Calculated properties

## alpha-Al2O3 (R-3c, no. 167), (N_O–Si_Al) defect complex, charge +1, spin 1/2, about C1 symmetry, nucleus: Al with 5 O at 1.86 to 1.97 Å and 1 N at 1.93 Å, 1.93 Å from the atom with the most spin
r2SCAN on HSE06 geometries results
²⁷Al quadrupolar coupling constant: -3.05 MHz
local spin population from Voronoi analysis: -0.001 electrons